{"formula": "GeO2", "sg": "Pnma, orthorhombic", "case": "(001) surface, thickness t = 12.2 Å", "xc": "optB86b-vdW", "ionisation energy [eV]": 7.32}
{"formula": "Cu2Sn3", "sg": "R-3c, rhombohedral", "case": "(0001) surface, thickness t = 10.5 Å", "xc": "BEEF-vdW", "work function [eV]": 4.40}
{"formula": "Ag13In3", "sg": "Amm2, orthorhombic", "case": "Hg-on-In substitution (next to 11 Ag and 1 In), 1 out of 6", "xc": "r2SCAN+SOC", "remark": "doubtful: it includes the strain energy of another functional's geometry", "ΔE_sub [eV]": 0.18}
{"formula": "Rh2Cu2Zn3", "sg": "R-3m, rhombohedral", "case": "Ru-on-Rh substitution, 25% Ru-doped", "xc": "HSE03", "density of states within about 0.4 eV of the Fermi energy [states/eV per atom]": 0.478}
{"formula": "Au3Ag2", "sg": "P4/m", "case": "(110) surface, 4.5 Å film", "xc": "EAM (force field)", "surface energy [J m-2]": 1.13}
{"formula": "BaNiGa2", "sg": "Cmcm, orthorhombic", "case": "(001) surface, thickness t = 3.5 Å", "xc": "HSE06", "calculated VBM–CBM gap [eV]": 0.00}
{"formula": "trirutile MgBi2O6", "case": "In-on-Mg substitution, 25% In-doped", "xc": "vdW-DF3-opt1", "calculated energy of the lowest unoccupied state relative to the highest occupied state [eV]": 0.000}
{"formula": "ordered Cd0.8Hg0.2S", "sg": "Imm2, orthorhombic", "case": "(010) surface, thickness t = 10.3 Å", "xc": "r2SCAN", "surface energy [J m-2]": 0.46}
{"formula": "SrCa2Te3", "sg": "P-3m1", "case": "(11-20) surface, 13.6 Å film", "xc": "GAM", "ionisation energy [eV]": 4.20}
{"formula": "ordered Hg0.5Zn0.5S", "sg": "Pna21, orthorhombic", "case": "(010) surface, thickness t = 15.9 Å", "xc": "r2SCAN", "ionisation energy [eV]": 6.02}
{"formula": "LaNiGe", "sg": "P63/mmc, hexagonal", "case": "(11-20) surface, thickness t = 6.2 Å", "xc": "PET-OMat-S (machine-learned potential)", "surface energy [J m-2]": 1.20}
{"formula": "SrYO", "sg": "C2/m, monoclinic", "case": "(001) surface, thickness t = 7.8 Å", "xc": "r2SCAN+D3(BJ)-ATM", "work function [eV]": 2.51}